transition-state theory on RPBE with PBEsol's prefactor gives an isolated Ru adatom on one Co layer pseudomorphic with Cu(100) (remark: not checked against measurements; the adatom is metastable, as it's lower once it enters or rearranges the surface; the added element's arrangement is assumed) a jump rate per path along the easiest diffusion direction at 25 °C of 2.2 s⁻¹, a jump rate per path along the easiest diffusion direction at 100 °C of 580 s⁻¹, a jump rate per path along the easiest diffusion direction at 250 °C of 340000 s⁻¹ and a jump rate per path along the easiest diffusion direction at 400 °C of 1.2e+07 s⁻¹.

PBEsol on r2SCAN geometries predicts that an extra Ru atom in borosilicate glass with four B to 15 Si (charge +2, Fermi level at mid-gap, mean over cells' lowest sites) (remark: not checked against measurements; the glass is a bond-switching model; this method may prefer other sites) has a solution energy relative to bulk Ru of 7.85 eV and a solution energy relative to an isolated Ru atom of 0.08 eV.